{"formula": "a-InGaZnO₄ model prepared by cooling at 270 K/ps", "case": "O atom (bonded to 1 In, 2 Ga and 1 Zn; to 1 In and 2 Ga without the defect; 3.62 Å from the defect) at interstitial H (charge +1; as a hydroxyl; nearest metals Zn at 2.6 Å, Ga at 2.7 Å, In at 2.7 Å, Zn at 2.7 Å and Zn at 2.8 Å)", "xc": "HSE06 on r2SCAN geometries", "remark": "such values missed their lab check; a learned potential made the glass", "quadrupole coupling C_Q of ¹⁷O [MHz]": -3.68}
{"formula": "amorphous 10:1:1 indium-gallium-zinc oxide", "case": "O atom (bonded to 2 In and 1 Zn; 3.22 Å from the defect) at an O vacancy holding one H (charge +1; as H on metal; the missing O was bonded to 3 In; nearest metals In at 1.8 Å, In at 2.2 Å, In at 2.3 Å, In at 3.2 Å and In at 3.6 Å)", "xc": "HSE06 on r2SCAN geometries", "remark": "such values missed their lab check; a learned potential made the glass", "quadrupole coupling C_Q of ¹⁷O [MHz]": 4.54}
{"formula": "amorphous 2:1:1 indium-gallium-zinc oxide", "case": "O atom (bonded to 3 In and 1 Ga; 3.65 Å from the defect) at an O vacancy (charge +2; the missing O was bonded to 3 In; nearest metals In at 2.2 Å, In at 2.5 Å, Ga at 2.7 Å, Zn at 2.7 Å and Zn at 2.8 Å)", "xc": "HSE06 on r2SCAN geometries", "remark": "such values missed their lab check; a learned potential made the glass; includes a lasting rearrangement of the glass", "quadrupole coupling C_Q of ¹⁷O [MHz]": 3.47}